{"compound": "TlLiNaPO4", "space_group": "I-4", "method": "MACE-MPA-0 (machine-learned potential)", "isotropic shear modulus μ (Hill approximation) [GPa]": 17.99, "Young's modulus (Voigt–Reuss–Hill average) [GPa]": 48.46, "C11 [GPa]": 92.03, "C12 [GPa]": 40.16, "C13 [GPa]": 40.71, "C33 [GPa]": 59.88}
{"compound": "Bi4Pt3La3", "space_group": "I-43d", "system": "(001) biaxial strain, ε_∥ = +2%, ε_⊥ = 0", "method": "DFT-PBEsol", "density of states within about 0.4 eV of the Fermi energy [states/eV per atom]": 0.807, "strain energy [meV atom⁻¹]": 11.18, "⟨σ_∥⟩ (tension positive) [GPa]": 3.339}
{"compound": "Si2CP4", "space_group": "Aea2", "system": "+3.6% [010]/[100] shear strain", "method": "DFT-HSE06", "⟨d_NN⟩ [angstrom]": 1.988, "shortest C–X distance (X in the first shell) [angstrom]": 1.625, "longest C bond length in the first coordination shell [angstrom]": 1.628}
{"compound": "BiScSb2S3Te3", "space_group": "Pm", "method": "r2SCAN+D3(BJ)", "median ħω of optical transitions [eV]": 2.747}
{"compound": "SnHg4Se5", "space_group": "R-3m", "method": "DFT-PBEsol", "calculated electronic band gap [eV]": 0.0}
{"compound": "Ag2Mo", "space_group": "Immm", "method": "DFT-PBEsol", "remark": "without LO-TO splitting", "highest optical phonon frequency at Γ [1/cm]": 181}
{"compound": "InNiY", "space_group": "C2/m", "method": "PET-OMat-S (machine-learned potential)", "lowest zone-centre optic mode frequency (negative when imaginary) [1/cm]": 72.77}
{"compound": "FePdS2", "space_group": "P-6m2", "system": "at 16 GPa", "method": "DFT-HSE06", "remark": "doubtful", "magnetization M [Bohr magnetons per atom]": 0.7}
{"compound": "Ge3PO4F3", "space_group": "R3", "method": "optPBE-vdW", "calculated electronic band gap [eV]": 4.4}
{"compound": "InB3P2Sb2", "space_group": "Cmm2", "method": "DFT-r2SCAN", "cell volume per atom [Å3/atom]": 19}
{"compound": "Ba2CdSe2F2", "space_group": "P-4m2", "method": "PET-MAD-S 1.6 (machine-learned potential)", "remark": "without LO-TO splitting", "highest optical phonon frequency at Γ [1/cm]": 285}
{"compound": "Pt2Mg4YSr", "space_group": "Amm2", "method": "DFT-PBEsol", "E_form [eV/atom]": -0.6}
{"compound": "PbSrBa2S4", "space_group": "P2/m", "system": "in the Ba2SrCaS4 lattice", "method": "DFT-HSE06", "calculated electronic band gap [eV]": 2.9}
{"compound": "C18H8N4Te2", "space_group": "C2/m", "system": "-1% biaxial strain in the (001) plane", "method": "HSE06+D3(BJ)", "density of states within about 0.4 eV of the Fermi energy [states/eV per atom]": 0.064}
{"compound": "ordered ScHf0.5Zr1.5Zn3", "space_group": "I4mm", "system": "(001) in-plane biaxial strain of +2%", "method": "DFT-PBEsol", "density of states within about 0.4 eV of the Fermi energy [states/eV per atom]": 0.729, "strain energy [meV atom⁻¹]": 3.083, "⟨σ_∥⟩ (tension positive) [GPa]": 1.532}
{"compound": "Pb5Mg2S5Se2", "space_group": "Cm", "method": "DFT-HSE06", "E_onset (α = 10 μm⁻¹) [eV]": 2.502, "R(589 nm) [%]": 35.21, "589 nm refractive index": 3.914, "optical extinction coefficient at a wavelength of 589 nm": 0.130, "193 nm refractive index": 1.174, "optical extinction coefficient at a wavelength of 193 nm": 1.737}
{"compound": "Ag3AuCd2O8", "space_group": "P-1", "system": "-3.6% biaxial strain in the (010) plane, other dimensions held", "method": "DFT-HSE06", "calculated electronic band gap [eV]": 2.2}
{"compound": "Al2NiSe4", "space_group": "C2/m", "method": "DFT-PBEsol", "remark": "not the ground state; doubtful", "cell volume per atom [Å3/atom]": 19}
{"compound": "BiZnBaH", "space_group": "P3m1", "system": "in the SrZnBiH lattice", "method": "DFT-PBEsol", "isotropic shear modulus μ (Hill approximation) [GPa]": 36.83, "Young's modulus (Voigt–Reuss–Hill average) [GPa]": 91.42, "C11 [GPa]": 133.8, "C12 [GPa]": 39.78, "C13 [GPa]": 36.82}
{"compound": "NpCs2I6", "space_group": "Fm-3m", "method": "sX-LDA", "maximum spin magnetic moment on a single atom [Bohr magnetons]": 3.610}
{"compound": "Fe17La2", "space_group": "R-3m", "method": "MACE-MPA-0 (machine-learned potential)", "cell volume per atom [Å3/atom]": 14}
{"compound": "C5H8NO3PSe", "space_group": "P2_1/c", "method": "r2SCAN+D4", "remark": "doubtful: it includes the strain energy of another functional's geometry", "E_form [eV/atom]": -0.6}
{"compound": "GaCuKF6", "space_group": "C2", "method": "LAK", "remark": "doubtful: it includes the strain energy of another functional's geometry", "E_form [eV/atom]": -2.8}
{"compound": "Pt2Pd3Cu", "space_group": "P4/mmm", "system": "+0.8% uniaxial strain along [100]", "method": "DFT-r2SCAN", "cell volume per atom [Å3/atom]": 14}